Simulation summary

Q: What does r2SCAN-L give for C4H11NO2 [P21/c] (at 4.5 GPa) (remark: doubtful)?
A: The electron effective mass m* is 1.18 m0.

Q: What does GGA-PBEsol give for La2TiZnAs2O2 [P-4m2] (-1.5% uniaxial strain along [100])?
A: The cell volume per atom is 18 Å³/atom.

Task: estimate the r²SCAN result for Cu3AsSe4 [Pmn21] (on the lattice of Cu3AsS4).
Answer: electronic DOS in a window of about ±0.4 eV centered on the Fermi energy 0.324 states/eV per atom

Task: estimate the r²SCAN result for V2InO6 [C2/m] (+0.75% biaxial strain in the (001) plane).
Answer: longest In bond length in the first coordination shell 2.227 Å and relative change in the (001) interplanar spacing -0.706 %

Task: estimate the MS2 result for Zr7Te [Fm-3m].
Answer: electronic DOS in a window of about ±0.2 eV centered on the Fermi energy 1.135 states/eV per atom

Q: What does evGW0@PBEsol give for Hf2SnGeO8 [Cmmm]?
A: The computed band gap is 3.9 eV.

Task: estimate the r²SCAN result for SrCo2Ga5 [Immm] (remark: without LO-TO splitting).
Answer: highest optical phonon frequency at Γ 337 cm⁻¹

Task: estimate the PBEsol0 result for Sc2Y2GaN5 [R-3m] (on the lattice of Sc2In2GaN5).
Answer: computed Eg^dir 2.602 eV, polycrystalline shear modulus in the Voigt-Reuss-Hill approximation 151.1 GPa, VRH Young's modulus 382.7 GPa, second-order elastic constant C11 466.2 GPa, second-order elastic constant C12 185.5 GPa and second-order elastic constant C13 166.5 GPa

Q: What does r²SCAN give for Mg2CdZnTe4 [I-42m] (+1% biaxial strain in the (001) plane)?
A: The electron effective mass m* is 0.16 m0.

Q: What does GGA-PBEsol give for HfZrCo2Zn2 [Amm2]?
A: The electronic DOS in a window of about ±0.2 eV centered on the Fermi energy is 0.564 states/eV per atom.

Q: What does r2SCAN+D3(BJ) give for HfSn4S8Se2 [C2/m]?
A: The cell volume per atom is 24 Å³/atom.

Q: What does PET-OMAD-S+D3(BJ) (machine-learned potential) give for CuScSe2 [P3m1]?
A: The polycrystalline shear modulus in the Voigt-Reuss-Hill approximation is 29.80 GPa, the VRH Young's modulus is 80.31 GPa, the second-order elastic constant C11 is 139.2 GPa, the second-order elastic constant C12 is 64.32 GPa, the second-order elastic constant C13 is 61.86 GPa and the second-order elastic constant C33 is 135.4 GPa.

Task: estimate the r²SCAN result for InGeTe2 [Fd-3m].
Answer: electronic DOS in a window of about ±0.4 eV centered on the Fermi energy 0.380 states/eV per atom and configurational energy (R-3m ordering taken as zero) 2.683 meV per atom

Q: What does sX-LDA give for BaSrGa2F10 [C2]?
A: The computed Eg^dir is 8.413 eV.

Q: What does GGA-PBEsol give for Ru7RhNi2 [P3m1]?
A: The cell volume per atom is 13 Å³/atom.

Task: estimate the HSE result for Hf3SnSe7Te [P3m1] (remark: doubtful: it includes the strain energy of another functional's geometry).
Answer: ΔEf -1.2 eV per atom

Q: What does MS0 give for Ir2Te [P63/mmc]?
A: The ΔEf is 0.3 eV per atom.

Task: estimate the PET-OMat-S (machine-learned potential) result for FePt4Co4 [I4/mmm].
Answer: polycrystalline shear modulus in the Voigt-Reuss-Hill approximation 87.26 GPa, VRH Young's modulus 212.2 GPa, second-order elastic constant C11 256.8 GPa, second-order elastic constant C12 21.74 GPa, second-order elastic constant C13 91.96 GPa and second-order elastic constant C33 194.9 GPa

Q: What does PET-OMAD-S (machine-learned potential) give for BeCdZnSe3 [Imm2]?
A: The lowest zone-centre optic mode frequency (negative when imaginary) is 50.19 cm⁻¹.

Q: What does r²SCAN give for LaLuV2O8 [I-4m2]?
A: The cell volume per atom is 14 Å³/atom.

Task: estimate the r2SCAN+rVV10 result for Nb3MoN2 [P3m1].
Answer: cell volume per atom 13 Å³/atom

Task: estimate the vdW-DF-cx result for PbP [P-3m1].
Answer: cell volume per atom 24 Å³/atom

Task: estimate the WC result for LaInHgTe3 [Cmcm].
Answer: cell volume per atom 33 Å³/atom

Q: What does r²SCAN give for Sr2ZrPt3Sb4 [P-4m2] (-1.2% biaxial strain in the (001) plane)?
A: The relative change in the (001) interplanar spacing is 1.418 %.